Simulation summary

With GW (G0W0@r2SCAN), we obtain for CdSnS2 (C2/m) (+2.4% biaxial strain in the (001) plane, other dimensions held) a calculated band gap Eg of 0.38 eV.
With r2SCAN+rVV10, we obtain for MgCd4O5 (I4/m) (-2% biaxial strain in the (100) plane) a calculated band gap Eg of 0.43 eV.
Calculations on IrRh2Al3 (P4/mmm) with DFT-HSE06 yield a calculated band gap Eg of 0.00 eV.
With DFT-HSE06, we obtain for niobium germanium carbide MAX phase (on the lattice of Nb2AuC) a calculated band gap Eg of 0.00 eV. When unstrained Nb2GeC (P63/mmc) is measured, the band gap is 0 eV (a metal, no gap).
Calculations on silver selenogallate (AgGaSe2) (R-3m) (on the lattice of AgAlSe2) with HSE03 yield a calculated band gap Eg of 0.72 eV. Measurements on unstrained AgGaSe2 (chalcopyrite, I-42d) find a band gap of 1.83 eV (300 K).
With DFT-PBEsol, we obtain for PtCo2Pd (P4mm) (on the lattice of FeCo2Pd) a calculated band gap Eg of 0.00 eV.
Calculations on α-zinc pyrovanadate (C2/c) (+3% biaxial strain in the (001) plane, other dimensions held) with DFT-HSE06 yield a calculated band gap Eg of 4.16 eV.
Calculations on Mg2SeTe (R-3m) with GLLB-SC yield a calculated band gap Eg of 1.90 eV.